DFT results

* AlAs [P4₂/mnm]: r2SCAN highest polar longitudinal frequency 415 cm-1; vs experiment: AlAs (cubic, F-43m): zone-centre LO phonon 403.7 cm⁻¹ (298 K, Raman scattering)
* Ta₂Mo₂C₃ [C2/m]: r2SCAN percent change of axes for 1 percent of volume (a) 0.37, percent change of axes for 1 percent of volume (b) 0.30, percent change of axes for 1 percent of volume (c) 0.41
* Ag₂MgP₂S₆ [C2/c], T = 300 K: r²SCAN+rVV10 frequency below which heat is carried (50%) 35 cm-1, frequency below which heat is carried (90%) 138 cm-1
* Th₃P₄ [I4̄3d]: r2SCAN static dielectric constant 34.4